2H-GeC was studied in GGA-PBEsol, where its bulk modulus equals 186 GPa. Within GGA-PBEsol, La1 Ru1 Sc1 (P4/nmm) is found to have a bulk modulus of 81 GPa. Mo2 S1 Se1 Te4 W1 (Cm) was studied in rVV10, where its bulk modulus equals 40 GPa. Co3 Ir1 Ru2 Ta2 (C2/m) was studied in PET-OMat-S (machine-learned potential), where its bulk modulus equals 248 GPa. Al3Se2S2 (C2/m) was studied in HSE, where its bulk modulus equals 66 GPa. Cd4 Mg2 Se1 Te5 (P3m1) was studied in GGA-PBEsol, where its bulk modulus equals 41 GPa. As2 Mg1 (I4$_{1}$22) was studied in PBEsol+D3, where its bulk modulus equals 44 GPa. Within GGA-PBEsol, CaCu2Si2N (I4/mmm) is found to have a bulk modulus of 116 GPa. Ag1 Al2 Cu1 Te4 (I$\bar{4}$2m) was studied in PET-OMat-S+D3(BJ) (machine-learned potential), where its bulk modulus equals 53 GPa. CdHgSeTe (P3m1) was studied in GGA-PBEsol, where its bulk modulus equals 45 GPa. Pd2 V1 (Cmcm) was studied in MACE-MPA-0 (machine-learned potential), where its bulk modulus equals 157 GPa. Within GGA-PBEsol, SnZn4Te2Se3 (Cm) is found to have a bulk modulus of 44 GPa. Within GGA-PBEsol, As1 Cs1 Zn1 (P$\bar{6}$m2) is found to have a bulk modulus of 34 GPa. Within PET-MAD-S 1.6 (machine-learned potential), Ag1 Ca1 In1 Y1 (F$\bar{4}$3m) is found to have a bulk modulus of 52 GPa. Within GGA-PBEsol, Cd1 Ru2 Sc3 (P4/mmm) is found to have a bulk modulus of 111 GPa. Within Stillinger-Weber (force field), ordered Zn$_{0.25}$Hg$_{0.75}$Se (I$\bar{4}$2m) is found to have a bulk modulus of 55 GPa. Ba2 I1 P1 (R3m) was studied in PET-OMAD-S (machine-learned potential), where its bulk modulus equals 24 GPa. In1 La1 Mg2 Si1 (I4mm) was studied in GGA-PBEsol, where its bulk modulus equals 59 GPa. Cd1 Hg4 S1 Se1 Te3 (Cm) was studied in Stillinger-Weber (force field), where its bulk modulus equals 48 GPa. ordered In$_{0.8}$Ga$_{0.2}$Sb (R3m) was studied in PET-MAD-S 1.6 (machine-learned potential), where its bulk modulus equals 44 GPa. Ag4 S3 Se5 Si2 Zn2 (P1) was studied in PET-OMAD-S (machine-learned potential), where its bulk modulus equals 60 GPa. K1 Na1 O4 Os1 (I$\bar{4}$) was studied in MACE-MPA-0 (machine-learned potential) (remark: doubtful: it relaxed to a cell whose proportions differ from the given one's by over 8%), where its bulk modulus equals 7 GPa. B1 Co2 In2 La1 (P4/mmm) was studied in GGA-PBEsol, where its bulk modulus equals 117 GPa. Within GGA-PBEsol, Co1 Pd5 (P4/mmm) (remark: not the ground state) is found to have a bulk modulus of 207 GPa. C2 Nb4 S1 Zn1 (P$\bar{6}$m2) was studied in GGA-PBEsol, where its bulk modulus equals 186 GPa. Ga1 O6 P1 Sr2 (Fm$\bar{3}$m) was studied in PET-OMAD-S (machine-learned potential), where its bulk modulus equals 189 GPa. Al3 Pd1 Si2 Y3 (P$\bar{6}$2m) was studied in HSE, where its bulk modulus equals 100 GPa. Within GGA-PBEsol, Ga2 Ir1 Ru1 (P4/mmm) is found to have a bulk modulus of 238 GPa. Ti5 Zn1 (P$\bar{6}$m2) was studied in PET-MAD-S 1.6 (machine-learned potential), where its bulk modulus equals 94 GPa. La1 Mg1 P2 Pt2 (P$\bar{3}$m1) was studied in GGA-PBEsol, where its bulk modulus equals 114 GPa. Nb1 V1 W1 (P$\bar{3}$m1) was studied in HSE, where its bulk modulus equals 229 GPa. Ga1 Pt1 Sr1 Y1 (Amm2) was studied in GGA-PBEsol, where its bulk modulus equals 54 GPa.